Simulation summary

Task: estimate the HSE06 result for a neutral Ga-on-Cr antisite in Zn$_{2}$Cr$_{3}$GaSe$_{8}$ (zinc chromium gallium selenide) (R$\bar{3}$m) (supercell size: 28 atoms) (remark: not the ground state).
Answer: calculated largest eigenvalue gap in the neighborhood of the Fermi level 1.075 eV, calculated E$_{LUMO}$ − E$_{HOMO}$ 1.075 eV, total magnetic moment per cell 15 μB and maximum atom-resolved spin moment 3.126 μB